Formula, Symmetry, System, Theory, Remark, Result
TaN, "P-62m, #189", "vacancy-assisted Ir migration, replacing tantalum, with a tantalum-site vacancy as its partner", optB86b-vdW on r²SCAN geometries, not checked against measurements; may not be converged with the cell's size, solute–vacancy binding enthalpy at 0 K (positive when the pair is bound) 0.04 eV
gaseous In(dmae), -, name: (2-dimethylaminoethoxo)indium, binary-encounter-Bethe (BEB) theory on G0W0 levels//ωB97X-D3(BJ), not checked against measurements, Maxwellian electron-impact ionization rate coefficient at T_e = 2 eV 9e-16 m³/s; Maxwellian electron-impact ionization rate coefficient at T_e = 3 eV 5.6e-15 m³/s; Maxwellian electron-impact ionization rate coefficient at T_e = 5 eV 3.1e-14 m³/s; Maxwellian electron-impact ionization rate coefficient at T_e = 10 eV 1.4e-13 m³/s